DFT results

According to r2SCAN meta-GGA, Chevrel-phase Mo6KS8 has a root-mean-square band velocity at EF of 1.68 10⁵ m/s and a plasma energy ratio max(ħω_p)/min(ħω_p) of 1.03.
At the r2SCAN meta-GGA level, D024 Pt3Ti (space group P6_3/mmc) shows a root-mean-square band velocity at EF of 2.74 10⁵ m/s.
At the r2SCAN meta-GGA level, GaVRu2 (space group I4/mmm) shows a root-mean-square band velocity at EF of 2.62 10⁵ m/s.
At the r2SCAN meta-GGA level, SbTe2 (space group P-3m1) shows a root-mean-square band velocity at EF of 6.98 10⁵ m/s and an in-plane ⟨ωp⟩ (r2SCAN) of 4.67 eV.
At the r2SCAN meta-GGA level, Pd3NaO4 (space group Pm-3n) shows a root-mean-square band velocity at EF of 3.52 10⁵ m/s.
According to r2SCAN meta-GGA, Pd3Sr2P3 (space group Immm) has a root-mean-square band velocity at EF of 5.24 10⁵ m/s.
At the r2SCAN meta-GGA level, Zr3Ga5 (space group Cmcm) shows a root-mean-square band velocity at EF of 4.31 10⁵ m/s.
According to r2SCAN meta-GGA, IrLu2SiTe (space group P6_3/mmc) has a root-mean-square band velocity at EF of 4.24 10⁵ m/s and an intermediate plasma frequency ωp normalized to the smallest ωp of 3.9.
According to r2SCAN meta-GGA, Nb2MoO3 (space group P4/mmm) has a root-mean-square band velocity at EF of 5.45 10⁵ m/s.
At the r2SCAN meta-GGA level, AgMo6S8 (space group R-3) shows a root-mean-square band velocity at EF of 2.04 10⁵ m/s and a plasma energy ratio max(ħω_p)/min(ħω_p) of 1.20.
According to r2SCAN meta-GGA, Zr4RaS8 (space group P2/m) has a root-mean-square band velocity at EF of 4.21 10⁵ m/s and an intermediate plasma frequency ωp normalized to the smallest ωp of 4.9.
At the r2SCAN meta-GGA level, TaMoB4 (space group P6/mmm) shows a root-mean-square band velocity at EF of 6.84 10⁵ m/s.